Calculated properties

At the LDA level, a single layer of In₂Te₃ adopting an α-In₂Se₃-type lattice (in a form with sixfold metals and the middle anion off-centre, on the polar form's lattice) (remark: not checked against measurements; the gap closes away from the polar form, so it's sensitive to the k-mesh) shows a total energy minus that of the polar structure of 10.08 meV per 5-atom cell.
According to rev-vdW-DF2 on r²SCAN+rVV10 geometries, the reaction Si-O + CH3OH → Si-OCH3 + H-O of one molecule with one Si-O bond in amorphous phase of Si₂N₂O (arithmetic mean across 3 typical bonds) (remark: barely checked against measurements; a learned potential made the glass; probably about 0.2 eV too low, to judge by coupled cluster on molecules; at some sites the attacked bond doesn't fully break; at some sites a higher saddle may lie on the way; at some sites it includes the molecule's move from another atom, where it may react more easily) has an activation energy relative to the molecule's lowest-energy state next to the bond of 2.13 eV.